Simulation summary

At the DFT (LDA) level, ZrPbN₂ [R-3m, No. 166] shows a calculated band gap E_g of 0.24 eV.